DFT results

alpha-GaN, B_Ga–V_N center, charge +3, Cs symmetry, local vibrational mode: the 8th highest of 9, in a phonon gap / r²SCAN (remark: its lab check passed, but had no case like this) / isotopic shift Δν in the harmonic approximation (¹⁰B relative to ¹¹B at the B atom of the defect): 4.1 cm^-1
4H-SiC (P6_3mc, #186), As_Si–N_i center, 4H polytype, charge +1, C1 symmetry, local vibrational mode: the 2nd highest of 4 / r²SCAN / ν_harm(¹⁵N) − ν_harm(¹⁴N) for isotopic substitution of the defect N: -25.2 cm^-1
alpha-Al2O3 (R-3c, #167), C_Al–Zn_Al center, charge +1, C1 symmetry, local vibrational mode: the highest of 3, mainly a stretch of O-C / r²SCAN (remark: its lab check passed, but had no case like this) / harmonic isotope shift ν(¹³C) − ν(¹²C) for substitution of the defect C atom: -41.9 cm^-1 / change in harmonic vibrational frequency on ¹⁸O labelling of one ¹⁶O lying 1.28 Å from the C of the defect: -14.3 cm^-1